formula  symmetry  theory  result
trigonal YAl2Ge2  P-3m1  r²SCAN  volumetric mass density 4.63 g/cm3; E_coh per atom 4.30 eV atom⁻¹; density of states at the Fermi energy 0.291 per eV per atom
PON  R32  PBE  volumetric mass density 1.94 g/cm3; formation energy with respect to competing phases 54 meV per atom; E_coh per atom 5.00 eV atom⁻¹
hexagonal LuNi3Ga2  P6/mmm  r²SCAN  volumetric mass density 9.54 g/cm3; formation energy with respect to competing phases 16 meV per atom; E_coh per atom 4.54 eV atom⁻¹; density of states at the Fermi energy 0.47 per eV per atom
triclinic K3Fe2S4  P-1  r²SCAN  volumetric mass density 2.40 g/cm3; formation energy with respect to competing phases 40 meV per atom; E_coh per atom 3.72 eV atom⁻¹
monoclinic MnTiI4  P2/m  r²SCAN+U+rVV10  volumetric mass density 4.94 g/cm3; formation energy with respect to competing phases 0 meV per atom
orthorhombic NaNbV2O8  Pmn21  r²SCAN+rVV10  volumetric mass density 3.82 g/cm3; formation energy with respect to competing phases 30 meV per atom; E_coh per atom 6.00 eV atom⁻¹
RbTi3PbBi4  P6/mmm  r²SCAN  volumetric mass density 7.57 g/cm3; E_coh per atom 3.30 eV atom⁻¹; density of states at the Fermi energy 0.59 per eV per atom
monoclinic MgVO2(OH)2  Cc  r²SCAN+D3  volumetric mass density 3.63 g/cm3; formation energy with respect to competing phases 4 meV per atom